DFT results

compound & space group & functional & result \\
\hline
AlMnFe$_{2}$ & I4/mmm, tetragonal & r²SCAN & volume 13 Å3/atom \\
Ti$_{2}$Cr$_{2}$LaCa$_{3}$O$_{12}$ & P1, triclinic & r2SCAN+U & shear modulus G 107 GPa; E-modulus 269 GPa \\
Ir3RuEr2 & P6_3/mmc & r²SCAN & shear modulus G 80 GPa; E-modulus 212 GPa \\
Zr$_{2}$Y$_{3}$N$_{4}$ & P$\bar{3}$m1, trigonal & r²SCAN & K$_{0}$ 150 GPa \\